First-principles data

Compound & Space group & Case & Functional & Remark & Result \\
\hline
bare p(2×2) buckled-dimer (100) surface of germanium modified by adding 3.1 fluorine atoms per square nanometer & - & recoil ejection of GeF from the surface, kick along the outward normal to the group GeF as a whole, which has 3 Ge-Ge bonds to the surface and whose Ge lies 1.67 Å below the highest atom, 1.28 nm² cell at 0 K & r²SCAN molecular dynamics & not checked against measurements & outward translational energy of desorbed GeF (estimated, 5.666 eV recoil) 0.12 eV; outward translational energy of desorbed GeF (estimated, 6.671 eV recoil) 1.41 eV \\
aqueous cleavage of the Si-Si bond of SiF3-SiH2CH3 (a cluster model of carbon-doped silicon) by water & - & 3 further explicit waters, in pure water, a second alternative to the lowest path found, associative path & ωB97M-V/C-PCM//B3LYP-D4 & this method missed its lab check; a structure keeps a stray imaginary mode & effective activation Gibbs energy at 25 °C (maximum rise above the lowest preceding minimum, reactants included) 149.8 kJ mol⁻¹ \\
wurtzite GaN & P6$_{3}$mc, hexagonal & Fe–Sn defect pair (Fe$_\text{Ga}$–Sn$_\text{Ga}$), charge +1, spin 5/2, about Cs symmetry, nucleus: Ga with 4 N at 1.94 to 1.95 Å, 3.19 Å from the atom with the most spin, mean of 2 alike & r²SCAN on HSE06 geometries & the isotropic part lacks core polarization; in a test radical the isotropic part was over 25% off the all-electron value & A$_{iso}$(⁶⁹Ga) 6.80 MHz; b(⁶⁹Ga) (axial hf term, A∥ = a + 2b) 1.03 MHz \\
a-SiO$_{2}$/a-InGaZnO$_{4}$ stack & - & added N atom (bonded to 1 O at 1.43 Å, 1 Si at 1.83 Å and 2 In at 2.12 to 2.13 Å; 1.9 Å into the amorphous InGaZnO4 from the interface) at an O vacancy with 2 N in place of 2 O beside it (charge +2; 1.1 Å into the amorphous InGaZnO4 from the interface) in a stack & HSE06 ΔSCF & atoms' shifts narrowly missed their lab check; one small model of the interface; includes a wider rearrangement of the stack; an unsure alignment & N 1s core-level binding energy referenced to the a-InGaZnO$_{4}$ VBM (calibrated against one experimental line) 396.64 eV \\